Calculated properties

| formula | case | theory | remark | thermochemical reaction threshold ΔE(0 K) [eV] |
|---|---|---|---|---|
| gas-phase dissociative electron attachment e⁻ + SnMeI → SnMe⁻ + I | - | CCSD(T)//ωB97X-D3(BJ) | not checked against measurements | 1.82 |
| the gas-phase dissociative electron attachment e⁻ + AlH(iBu) → AlH + iBu⁻ | - | PBE0-D3(BJ)//ωB97X-D3(BJ) | not checked against measurements | 1.96 |
| gas-phase dissociative ionization e⁻ + CrO2Me2 → Cr(O)Me2 + O⁺ + 2 e⁻ | - | ωB97M-V//ωB97X-D3(BJ) | not checked against measurements; unsure, as CCSD(T) disagrees; the double hybrid and the other functionals disagree | 18.40 |
| the gas-phase dissociative electron attachment e⁻ + RhH → Rh + H⁻ | - | r²SCAN-D4//ωB97X-D3(BJ) | not checked against measurements; a ground state's spin is unsure; an atom's spin-orbit lowering may be too small | 2.27 |
| the gas-phase dissociative ionization e⁻ + SiCpF3 → SiF3⁺ + Cp + 2 e⁻ | - | B2GP-PLYP-D3(BJ)//ωB97X-D3(BJ) | not checked against measurements | 12.59 |
| the gas-phase ion-pair formation e⁻ + HCN → CN⁻ + H⁺ + e⁻ | parent molecule: hydrogen cyanide | B2GP-PLYP-D3(BJ)//ωB97X-D3(BJ) | not checked against measurements | 15.09 |
| electron-impact fragmentation of CrOCl₃ gas into the cation CrCl₃⁺ and the atomic anion O⁻ | - | r²SCAN-D4//ωB97X-D3(BJ) | not checked against measurements | 12.96 |
| Cl⁻ production by DEA to gas-phase AsO₂Cl with AsO₂ as the neutral fragment | - | r²SCAN-D4//ωB97X-D3(BJ) | not checked against measurements | -1.00 |
| gas-phase dissociative ionization e⁻ + GeH3(NEt2) → GeH3⁺ + NEt2 + 2 e⁻ | - | PBE0-D3(BJ)//ωB97X-D3(BJ) | not checked against measurements | 10.81 |
| the gas-phase dissociative electron attachment e⁻ + ZnCl2(thf) → ZnCl2⁻ + THF | thf: tetrahydrofuran | ωB97M-V//ωB97X-D3(BJ) | not checked against measurements | -0.30 |
| F⁻ production by DEA to gas-phase AlF(OH)₂ with Al(OH)₂ as the neutral fragment | - | CCSD(T)//ωB97X-D3(BJ) | not checked against measurements | 3.46 |
| electron-impact fragmentation of SnI₄ gas into the cation SnI₃⁺ and the atomic anion I⁻ | - | B2GP-PLYP-D3(BJ)//ωB97X-D3(BJ) | not checked against measurements | 7.02 |
| the gas-phase ion-pair formation e⁻ + Ru(CO)(NH3) → Ru(CO)⁻ + NH3⁺ + e⁻ | - | r²SCAN-D4//ωB97X-D3(BJ) | not checked against measurements | 9.98 |
| the gas-phase ion-pair formation e⁻ + CF3CH2CF3 → CF3CH2CF2⁺ + F⁻ + e⁻ | parent molecule: 1,1,1,3,3,3-hexafluoropropane | B2GP-PLYP-D3(BJ)//ωB97X-D3(BJ) | not checked against measurements | 10.19 |
| the gas-phase dissociative ionization e⁻ + SnOCl → SnCl⁺ + O + 2 e⁻ | - | PBE0-D3(BJ)//ωB97X-D3(BJ) | not checked against measurements | 10.54 |
| gas-phase ion-pair formation e⁻ + BF3(NCMe) → BF2(NCMe)⁺ + F⁻ + e⁻ | NCMe: acetonitrile | PBE0-D3(BJ)//ωB97X-D3(BJ) | not checked against measurements | 8.91 |
| gas-phase dissociative electron attachment e⁻ + HfMeF2 → HfMeF⁻ + F | - | PBE0-D3(BJ)//ωB97X-D3(BJ) | not checked against measurements | 6.20 |
| electron-impact fragmentation of MoOCl(OH) gas into the cation MoCl(OH)⁺ and the atomic anion O⁻ | - | B2GP-PLYP-D3(BJ)//ωB97X-D3(BJ) | not checked against measurements | 13.34 |
| gas-phase dissociative ionization e⁻ + HfMeCl2 → HfCl2⁺ + CH3 + 2 e⁻ | - | r²SCAN-D4//ωB97X-D3(BJ) | not checked against measurements | 10.53 |
| the gas-phase dissociative electron attachment e⁻ + OF → O⁻ + F | - | PBE0-D3(BJ)//ωB97X-D3(BJ) | not checked against measurements | 0.91 |
| the gas-phase ion-pair formation e⁻ + AlCl(NEt2) → AlCl⁻ + NEt2⁺ (rearranged) + e⁻ | - | B2GP-PLYP-D3(BJ)//ωB97X-D3(BJ) | not checked against measurements | 6.89 |
| dissociative electron ionisation of an isolated InI₂ molecule giving neutral InI, I⁺ and 2 outgoing electrons | - | B2GP-PLYP-D3(BJ)//ωB97X-D3(BJ) | not checked against measurements | 11.26 |
| the gas-phase dissociative electron attachment e⁻ + La(iPrCp) → La⁻ + iPrCp | - | ωB97M-V//ωB97X-D3(BJ) | not checked against measurements; a ground state's spin is unsure; spin-contaminated; an atom's spin-orbit lowering may be too small | 3.81 |
| gas-phase negative ion formation via e⁻ + RhOCl₂ → RhOCl⁻ + Cl | - | r²SCAN-D4//ωB97X-D3(BJ) | not checked against measurements | 0.43 |
| gas-phase dissociative ionization e⁻ + WF5(NHtBu) → WF4(NHtBu)⁺ + F + 2 e⁻ | - | ωB97M-V//ωB97X-D3(BJ) | not checked against measurements | 12.22 |
| gas-phase dissociative ionization e⁻ + AlMeCl → AlCl⁺ + CH3 + 2 e⁻ | - | r²SCAN-D4//ωB97X-D3(BJ) | not checked against measurements | 10.57 |
| dissociative electron ionisation of an isolated ZnF₂ molecule giving neutral ZnF, F⁺ and 2 outgoing electrons | - | CCSD(T)//ωB97X-D3(BJ) | not checked against measurements | 22.58 |
| the gas-phase dissociative ionization e⁻ + WOF → WF + O⁺ + 2 e⁻ | - | ωB97M-V//ωB97X-D3(BJ) | not checked against measurements | 21.41 |
| dissociative electron capture by gaseous GaCl(OH₂) to form atomic chlorine and Ga(OH₂)⁻ (a loose cluster of fragments) | - | ωB97M-V//ωB97X-D3(BJ) | not checked against measurements | 4.51 |
| gas-phase dissociative electron attachment e⁻ + BuPO3H2 → CH3CH2CH2CH2P(O)OH⁻ + OH | parent molecule: butylphosphonic acid | CCSD(T)//ωB97X-D3(BJ) | not checked against measurements | 3.24 |
| gas-phase dissociative electron attachment e⁻ + TeMe(SiH3) → TeMe + SiH3⁻ | - | r²SCAN-D4//ωB97X-D3(BJ) | not checked against measurements | 1.20 |
| dissociative electron ionisation of an isolated SiFBr₃ molecule giving neutral SiBr₃, F⁺ and 2 outgoing electrons | - | PBE0-D3(BJ)//ωB97X-D3(BJ) | not checked against measurements | 23.55 |